Computed values

SiHCl3 adsorbed on hydroxylated bixbyite Y2O3(111), with 3.1 bridging OH per nm², coverage 0.52 per nm², intact
functional: r2SCAN+rVV10
remark: at best metastable, as a reacted form is lower in r2SCAN+rVV10
length of the shortest adsorbate-to-surface Cl-Y bond: 2.83 Å
length of the shortest adsorbate-to-surface Si-O bond: 1.63 Å
shortest O-H···Cl hydrogen bond length, from surface H to acceptor Cl: 2.31 Å
largest-magnitude change in Si-Cl bond length on adsorption (signed): 0.344 Å
largest-magnitude change in Si-H bond length on adsorption (signed): -0.003 Å